Simulation summary

| Crystal | Case | Functional | Atoms-in-molecules (AIM) Bader charge of Sr [e] | Displacement of the Sr atom away from the surface [Å] | Minimum Sr-surface bond length [Å] | CN of Sr to the surface (remaining bonds, excluding ligands) |
|---|---|---|---|---|---|---|
| SrF2(111) | top Sr atom (originally bonded to 7 F) carrying 1 H (the surface has 1 F fewer), 1.29 nm² cell | r2SCAN+rVV10 | 1.70 | 0.00 | 2.47 | 6 |